Calculations on Na4CuBr5 [R3m] with DFT (LDA) yield an effective mass of electrons of 0.33 m_e.